Computed values

- low-density non-crystalline InGaZnO4 (mass density 5.53 g/cm³), O atom (bonded to 2 Ga and 1 Zn; 2.84 Å from the defect) at interstitial H (charge -1; as H on metal; nearest metals Ga at 1.7 Å, Ga at 2.0 Å, Zn at 2.9 Å, Ga at 2.9 Å and Ga at 3.4 Å): r2SCAN meta-GGA (remark: such values missed their lab check; a learned potential made the glass; usually not the lowest form at this charge; includes a lasting rearrangement of the glass) ¹⁷O NMR quadrupolar coupling parameter C_Q 5.82 MHz, asymmetry parameter of the nuclear quadrupole interaction 0.56